First-principles data

When the Ba-F pair (Ba_{Hf}–F_{i}) in m-hafnium oxide (charge -3, on the O site with 3 Hf at 2.04 to 2.14 Å, atom: F with 3 Hf at 2.19 to 2.59 Å, 7 O at 2.32 to 2.81 Å and 1 Ba at 2.54 Å, part of the defect) is calculated with r²SCAN, the ground-state Bader charge of F is -0.81 e.